DFT results

compound, case, method, remark, a_iso(⁹¹Zr) [MHz]
monoclinic ZrO2, "Al on the Zr site adjacent to an O monovacancy (Al_Zr–V_O), charge 0, spin 1/2, on the O site with 3 Zr at a mean 2.09 Å, about C1 symmetry, nucleus: Zr with 7 O at 2.07 to 2.29 Å, 3.4 Å from the atom with the most spin", r2SCAN on HSE06 geometries, "hardly checked against measurements for such a metal; much of the isotropic part may be the PAW potential's error; the isotropic part is numerically unsure by about 3 MHz; the orbital term is left out, and may be large; the isotropic part lacks core polarization; in a test radical the isotropic part was over 25% off the all-electron value", -9.02